| crystal | space group | functional | remark | energy of mixing ΔE<sub>mix</sub> (reference states: YCuIn and YCuAl, both in space group P-62m) [meV per atom] |
|---|---|---|---|---|
| Al<sub>2</sub>Cu<sub>3</sub>InY<sub>3</sub> | Amm2 | mBEEF | doubtful: it includes the strain energy of another functional's geometry | 1.355 |
| Y3Cu3AlIn2 | Amm2 | mBEEF | doubtful: it includes the strain energy of another functional's geometry | 0.629 |